First-principles data

LDA predicts that TiPo [P6<sub>3</sub>/mmc, No. 194] (remark: without LO-TO splitting) has a highest Γ-point phonon frequency of 225 cm-1.

r2SCAN gives ordered In<sub>0.375</sub>Ga<sub>0.625</sub>As [R3m, No. 160] (4 GPa) an atomic volume of 23.6 Å^3/atom.